Computed values

InGaZnO₄ in the amorphous phase, Zn atom (neighbours O at 1.96, 2.03, 2.05 and 2.25 Å; H at 1.77 Å; nearest metal In at 2.95 Å; 1.77 Å from the defect) at an O vacancy holding one H (charge -1; as H on metal; the missing O was bonded to 2 In, 1 Ga and 1 Zn; nearest metals In at 1.8 Å, Zn at 1.9 Å, Ga at 2.3 Å, In at 2.6 Å and Zn at 3.0 Å) by r2SCAN ΔSCF (remark: not checked against measurements; a learned potential made the glass; it may ionize in a larger cell; metals trap two of the electrons, and in HSE06 such forms are almost never as stable as charge +1; without the cell's charged background, about 0.2 eV higher per unit of positive charge) => Zn 2p binding energy relative to the average for zinc in the defect-free film -0.51 eV
amorphous In-Ga-Zn oxide (In:Ga:Zn = 4:1:1), Ga atom (bonded to 4 O; 2.72 Å from the defect) at interstitial H (charge +1; as a hydroxyl; nearest metals Ga at 2.7 Å, Ga at 2.7 Å, In at 2.8 Å, In at 2.8 Å and In at 3.0 Å) by r²SCAN (remark: such values missed their lab check; a learned potential made the glass) => ⁷¹Ga quadrupolar coupling constant C_Q 16.1 MHz, electric field gradient asymmetry parameter 0.58
strontium-doped Hf₀.₅Zr₀.₅O₂ in the polar Pca2_1 phase, Sr on 6.25% of cation sites with compensating V_O on 3.12% of O sites, in-plane cell vectors of the polar phase's (111) plane scaled by 0% biaxial strain, own orientation of lowest energy, one special quasi-random Hf₁₅Zr₁₅Sr₂O₆₂ cell by HSE06 on r2SCAN+rVV10 geometries (remark: not checked against measurements) => total energy relative to the ferroelectric orthorhombic (Pca2_1) film -0.2 meV per formula unit
rocksalt-structured Al₀.₇₅Sc₀.₂₅N with 8.33% of its cation sites taken by Mg and 8.33% by Si, zero external stress, random alloy modelled by one Al₂₈Sc₁₂Si₄Mg₄N₄₈ SQS by r2SCAN+rVV10 => effective coordination number of Si 5.8, mean Si bond length 1.967 Å, effective coordination number of N 5.7, mean N bond length 2.069 Å
bare Ni(111) substrate, ordered monolayer of the carboxylic acid C12H25NO2 (R-COOH → RCOO* + ½ H2, R = 11-aminoundecyl), 5.5 × 10¹⁴ molecules/cm², 2 per cell by rev-vdW-DF2 => number of gauche defects in the tails 0 per cell, number of adsorbate–surface bonds averaged over the molecules 2 per molecule, mean bonding distance between oxygen in the molecule and nickel in the surface 1.95 Å
Pt(CH3)3Cp adsorbed on Si-terminated PtSi(011) (axes b < a < c) precovered with 15.8 Si per nm², in-plane cell area 1.58 nm² by RPBE//rev-vdW-DF2 (remark: the same calculation in rev-vdW-DF2 missed its lab check on clean surfaces; the search may have missed a lower arrangement of the layer) => formation energy (against Pt(CH3)3Cp(g)) 0.40 eV
Si₂N₂O (space group Cmc2₁, No. 36), sinoite-type structure with c < b < a, uniaxial tensile loading along [001], all other stress components relaxed to zero by r²SCAN => length of the most stretched Si–N bond at 0% tensile strain 1.720 Å, length of the most stretched Si–N bond at 1% tensile strain 1.727 Å, length of the most stretched Si–N bond at 2.5% tensile strain 1.737 Å, length of the most stretched Si–N bond at 5% tensile strain 1.758 Å, length of the most stretched Si–N bond at 7.5% tensile strain 1.783 Å, length of the most stretched Si–N bond at 10% tensile strain 1.813 Å
bare InP(110) following oxygen adsorption, 12.2 × 10¹⁴ cm⁻² O added, surface area of 1.47 nm² per cell by r2SCAN+rVV10 (remark: a rebuilt layer, which a real surface needn't reach; this method missed its lab check on level shifts) => ΔE_vac vs. the unmodified surface (referenced to the potential deep in the slab) 0.36 eV